Task: estimate the LAK with a full core hole on r2SCAN geometries result for the O atom (of those within 4 Å) whose 1s level changes most at an O vacancy (charge +2) in amorphous In-Zn-O with In:Zn = 1:1 (remark: such values missed their lab check; a learned potential made the glass; some sites aren't minima in HSE06; some sites include a lasting rearrangement of the glass).
Answer: O K-edge absorption onset shift relative to the same atom without the defect, maximum over 32 sites 0.70 eV, standard deviation (1σ) of the O K-edge absorption onset shift over 32 sites 0.42 eV, O K-edge onset shift relative to the same atom without the defect, averaged over the 9 sites bonded to 2 In and 2 Zn -0.26 eV, averaged shift in the absorption threshold energy of the O K edge relative to the same atom without the defect, 4 sites bonded to 3 In -0.14 eV, O K-edge onset shift relative to the same atom without the defect, averaged over the 8 sites bonded to 3 In and 1 Zn -0.18 eV and O K-edge onset shift relative to the same atom without the defect, averaged over the 6 sites bonded to 1 In and 3 Zn -0.20 eV

Q: What does r2SCAN with half a core hole give for an O atom (of a hydroxyl; neighbours In at 2.23 Å (which has 6 O), In at 2.26 Å (5 O); H at 0.971 Å; 0.97 Å from the defect) at interstitial H (charge +1; as a hydroxyl; nearest metals In at 2.6 Å, In at 2.6 Å, In at 2.8 Å, Ga at 2.8 Å and Ga at 3.0 Å) in amorphous In-Ga-O with In:Ga = 2:1 (remark: such values missed their lab check; a learned potential made the glass)?
A: The O K-edge onset energy relative to that of the same atom in the defect-free cell is 2.07 eV and the centre-of-gravity shift of the O K-edge absorption spectrum with respect to the same atom in the defect-free cell is 1.09 eV.

Task: estimate the r2SCAN with a full core hole result for an O atom (neighbours In at 2.13 Å (which has 5 O), In at 2.22 Å (5 O), In at 2.25 Å (5 O), In at 2.31 Å (6 O); 2.76 Å from the defect) at an O vacancy (charge +2; the missing O was bonded to 3 In; nearest metals In at 2.2 Å, In at 2.2 Å, In at 2.8 Å, In at 3.3 Å and In at 3.6 Å) in amorphous In-Zn-O with In:Zn = 2:1 (remark: such values missed their lab check; a learned potential made the glass; includes a lasting rearrangement of the glass).
Answer: O K-edge onset energy relative to that of the same atom in the defect-free cell -0.55 eV and centre-of-gravity shift of the O K-edge absorption spectrum with respect to the same atom in the defect-free cell 0.05 eV

Task: estimate the r2SCAN with half a core hole result for an O atom (of a hydroxyl; neighbours Zn at 1.90 Å (which has 4 O), Zn at 1.95 Å (4 O), Ga at 2.26 Å (5 O); H at 1.005 Å; 1.01 Å from the defect) at interstitial H (charge +1; as a hydroxyl; nearest metals Ga at 2.3 Å, Zn at 2.4 Å, Zn at 2.4 Å, Ga at 2.7 Å and Ga at 3.0 Å) in a-InGaZnO (In:Ga:Zn = 1:4:1) (remark: such values missed their lab check; a learned potential made the glass).
Answer: O K-edge onset energy relative to that of the same atom in the defect-free cell 1.46 eV and centre-of-gravity shift of the O K-edge absorption spectrum with respect to the same atom in the defect-free cell 1.04 eV

Task: estimate the r2SCAN with a full core hole result for an O atom (neighbours Ga at 1.99 Å (which has 5 O), In at 2.06 Å (4 O), In at 2.07 Å (5 O); 3.16 Å from the defect) at an O vacancy (charge 0; the missing O was bonded to 2 In, 1 Ga and 1 Zn; nearest metals Zn at 1.8 Å, In at 1.9 Å, In at 2.7 Å, Ga at 3.3 Å and Ga at 3.5 Å) in amorphous InGaZnO4 generated with a cooling rate of 270 K/ps (remark: such values missed their lab check; a learned potential made the glass; includes a lasting rearrangement of the glass).
Answer: O K-edge onset energy relative to that of the same atom in the defect-free cell -0.55 eV and centre-of-gravity shift of the O K-edge absorption spectrum with respect to the same atom in the defect-free cell 0.14 eV

Task: estimate the r2SCAN with a full core hole result for an O atom (of a hydroxyl; neighbours Zn at 1.94 Å (which has 4 O), In at 2.06 Å (5 O); H at 0.987 Å; 0.99 Å from the defect) at interstitial H (charge +1; as a hydroxyl; nearest metals Zn at 2.5 Å, In at 2.7 Å, Zn at 2.7 Å, In at 2.8 Å and In at 3.5 Å) in a-InGaZnO (In:Ga:Zn = 2:1:2) (remark: such values missed their lab check; a learned potential made the glass; includes a lasting rearrangement of the glass).
Answer: O K-edge onset energy relative to that of the same atom in the defect-free cell 2.03 eV and centre-of-gravity shift of the O K-edge absorption spectrum with respect to the same atom in the defect-free cell 1.09 eV

Task: estimate the LAK with a full core hole on r2SCAN geometries result for an O atom (neighbours Ga at 1.75 Å (which has 3 O), Zn at 1.89 Å (4 O), Zn at 1.91 Å (4 O); 3.47 Å from the defect) at an O vacancy (charge +2; the missing O was bonded to 2 Ga and 1 Zn; nearest metals Zn at 2.0 Å, Ga at 2.2 Å, Ga at 2.9 Å, Zn at 3.3 Å and Ga at 3.5 Å) in amorphous Ga-Zn-O with Ga:Zn = 1:1 (remark: such values missed their lab check; a learned potential made the glass).
Answer: O K-edge onset energy relative to that of the same atom in the defect-free cell -0.99 eV and centre-of-gravity shift of the O K-edge absorption spectrum with respect to the same atom in the defect-free cell 0.02 eV

Q: What does LAK with a full core hole on r2SCAN geometries give for an O atom (neighbours Ga at 1.88 Å (which has 5 O), Zn at 2.02 Å (5 O), In at 2.21 Å (6 O), In at 2.38 Å (4 O); 3.44 Å from the defect) at an O vacancy (charge 0; the missing O was bonded to 1 In, 1 Ga and 2 Zn; nearest metals Zn at 1.7 Å, In at 1.7 Å, Ga at 2.0 Å, Zn at 2.4 Å and Zn at 3.5 Å) in a-InGaZnO (In:Ga:Zn = 2:1:3) (remark: such values missed their lab check; a learned potential made the glass; it may ionize in a larger cell; includes a lasting rearrangement of the glass)?
A: The O K-edge onset energy relative to that of the same atom in the defect-free cell is -0.48 eV and the centre-of-gravity shift of the O K-edge absorption spectrum with respect to the same atom in the defect-free cell is -0.05 eV.

Q: What does r2SCAN with a full core hole give for an O atom (neighbours Zn at 1.92 Å (which has 4 O), Zn at 1.94 Å (3 O), Zn at 2.05 Å (4 O), In at 2.14 Å (6 O); 2.52 Å from the defect) at an O vacancy (charge 0; the missing O was bonded to 2 In and 2 Zn; nearest metals Zn at 1.7 Å, In at 1.8 Å, In at 2.1 Å, Zn at 2.9 Å and Zn at 3.5 Å) in amorphous In-Zn oxide (In:Zn = 1:2) (remark: such values missed their lab check; a learned potential made the glass; it may ionize in a larger cell)?
A: The O K-edge onset energy relative to that of the same atom in the defect-free cell is -0.25 eV and the centre-of-gravity shift of the O K-edge absorption spectrum with respect to the same atom in the defect-free cell is -0.23 eV.

Task: estimate the r2SCAN with a full core hole result for an O atom (of a hydroxyl; neighbours Zn at 1.92 Å (which has 4 O), Zn at 1.95 Å (4 O); H at 0.991 Å; 0.99 Å from the defect) at interstitial H (charge +1; as a hydroxyl; nearest metals Zn at 2.5 Å, Zn at 2.5 Å, Zn at 2.6 Å, Zn at 2.8 Å and Zn at 2.9 Å) in amorphous Ga-Zn-O with Ga:Zn = 1:5 (remark: such values missed their lab check; a learned potential made the glass; includes a lasting rearrangement of the glass).
Answer: O K-edge onset energy relative to that of the same atom in the defect-free cell 1.68 eV and centre-of-gravity shift of the O K-edge absorption spectrum with respect to the same atom in the defect-free cell 0.88 eV

Q: What does LAK with a full core hole on r2SCAN geometries give for an O atom (neighbours In at 2.08 Å (which has 5 O), In at 2.12 Å (3 O), In at 2.15 Å (6 O); 2.79 Å from the defect) at an O vacancy (charge 0; the missing O was bonded to 3 In; nearest metals In at 1.8 Å, In at 2.0 Å, In at 2.6 Å, In at 3.5 Å and In at 3.8 Å) in amorphous In2O3 (remark: such values missed their lab check; a learned potential made the glass; the structure isn't a minimum in HSE06)?
A: The O K-edge onset energy relative to that of the same atom in the defect-free cell is -0.37 eV and the centre-of-gravity shift of the O K-edge absorption spectrum with respect to the same atom in the defect-free cell is 0.11 eV.

Task: estimate the LAK with a full core hole on r2SCAN geometries result for an O atom (of a hydroxyl; neighbours Ga at 1.88 Å (which has 4 O), In at 2.11 Å (4 O); H at 1.005 Å; 1.0 Å from the defect) at interstitial H (charge +1; as a hydroxyl; nearest metals Ga at 2.4 Å, Ga at 2.5 Å, In at 2.6 Å, Ga at 2.7 Å and In at 3.0 Å) in amorphous In-Ga-Zn oxide (In:Ga:Zn = 1:2:1) (remark: such values missed their lab check; a learned potential made the glass).
Answer: O K-edge onset energy relative to that of the same atom in the defect-free cell 2.13 eV and centre-of-gravity shift of the O K-edge absorption spectrum with respect to the same atom in the defect-free cell 1.28 eV

Q: What does r2SCAN with half a core hole give for an O atom (neighbours In at 2.12 Å (which has 4 O), In at 2.13 Å (4 O), In at 2.28 Å (6 O), In at 2.40 Å (6 O); 2.31 Å from the defect) at an O vacancy (charge +2; the missing O was bonded to 2 In and 2 Zn; nearest metals Zn at 2.1 Å, In at 2.2 Å, In at 2.4 Å, Zn at 3.1 Å and In at 3.8 Å) in a-InGaZnO (In:Ga:Zn = 3:1:1) (remark: such values missed their lab check; a learned potential made the glass)?
A: The O K-edge onset energy relative to that of the same atom in the defect-free cell is -0.71 eV and the centre-of-gravity shift of the O K-edge absorption spectrum with respect to the same atom in the defect-free cell is -0.48 eV.

Q: What does r2SCAN with a full core hole give for an O atom (of a hydroxyl; neighbours Ga at 2.05 Å (which has 6 O), In at 2.26 Å (5 O), In at 2.54 Å (5 O); H at 0.984 Å; 0.98 Å from the defect) at interstitial H (charge +1; as a hydroxyl; nearest metals Ga at 2.4 Å, In at 2.6 Å, Zn at 2.6 Å, Ga at 2.8 Å and In at 3.1 Å) in a-InGaZnO (In:Ga:Zn = 3:2:1) (remark: such values missed their lab check; a learned potential made the glass)?
A: The O K-edge onset energy relative to that of the same atom in the defect-free cell is 1.72 eV and the centre-of-gravity shift of the O K-edge absorption spectrum with respect to the same atom in the defect-free cell is 0.76 eV.

Task: estimate the r2SCAN with a full core hole result for an O atom (of a hydroxyl; neighbours In at 2.12 Å (which has 6 O), In at 2.12 Å (6 O); H at 0.966 Å; 0.97 Å from the defect) at interstitial H (charge +1; as a hydroxyl; nearest metals In at 2.5 Å, In at 2.5 Å, Ga at 2.5 Å, Ga at 2.5 Å and In at 2.9 Å) in a-InGaZnO (In:Ga:Zn = 2:1:1) (remark: such values missed their lab check; a learned potential made the glass).
Answer: O K-edge onset energy relative to that of the same atom in the defect-free cell 1.83 eV and centre-of-gravity shift of the O K-edge absorption spectrum with respect to the same atom in the defect-free cell 0.59 eV

Q: What does r2SCAN with a full core hole give for an O atom (neighbours Zn at 1.96 Å (which has 4 O), In at 2.11 Å (5 O), In at 2.23 Å (6 O), In at 2.46 Å (5 O); 2.14 Å from the defect) at an O vacancy (charge +2; the missing O was bonded to 2 In and 1 Ga; nearest metals In at 1.7 Å, Ga at 2.1 Å, In at 2.5 Å, Ga at 2.8 Å and Zn at 3.0 Å) in a-InGaZnO (In:Ga:Zn = 2:3:1) (remark: such values missed their lab check; a learned potential made the glass; includes a lasting rearrangement of the glass)?
A: The O K-edge onset energy relative to that of the same atom in the defect-free cell is -0.02 eV and the centre-of-gravity shift of the O K-edge absorption spectrum with respect to the same atom in the defect-free cell is -0.41 eV.